With RPBE, we obtain for hexagonal Ni<sub>2</sub>SSe (11-20) (P-6m2) (7.1 Å film) an electron work function of 4.63 eV. With PBEsol, we obtain for orthorhombic zirconium disilicide (001) (Fddd) (6.7 Å film) an electron work function of 3.57 eV. In experiments on ZrSi2 (Cmcm), the work function is 3.95 eV.